DFT (r2SCAN) predicts that a thin (001)-oriented layer of Sr2SbBr (about 10 Å thick ({100} on the underlying cubic axes), with As for the outermost Sb) has an ionization energy of 3.60 eV. DFT (r2SCAN) gives the (100) surface of BaPb2F5I (P4/nmm) (9.0 Å film) an ionization energy of 6.53 eV. DFT (r2SCAN) predicts that the (10-11) face of Pd2Ni2Zn3 (R-3m) (7.0 Å film) has an average nearest-neighbor distance of 2.447 Å, a geometric slab thickness excluding atomic radii of 6.040 Å and a minimum atomic pair distance r_min of 2.416 Å. SevenNet-0+D3(BJ) (machine-learned potential) predicts that S_P in AgIn3P2Te2 (P-4m2) (1 in 8) has a substitution energy of -0.80 eV. DFT (LDA) gives Ni_Pt (site 1 of 4) in V2Pt9Ga (P4/mmm) (11.1% Ni) a near-Fermi-level density of states (DOS, window half-width ≈ 0.4 eV) of 0.954 states/eV per atom, a spin polarization near the Fermi level of 39.90 %, a total magnetic moment per cell of 1.826 Bohr magnetons and a largest single-site spin moment (m_max) of 0.955 Bohr magnetons. hybrid DFT (HSE06) gives CsMg2Cd2As3 (P-4m2) a calculated widest band gap in the vicinity of the Fermi level of 1.452 eV and a calculated energy separation between the highest filled and lowest empty states of 1.452 eV. DFT (r2SCAN) predicts that H_i[0] in BaPdRhGe2 (I-4m2) (25-atom cell, from the pure elements) has a formation energy E_f of 0.50 eV. DFT (LDA) gives the (100) face of Na2MgSnSe4 (I-4) (17.2 Å film) an ionization energy of 5.84 eV.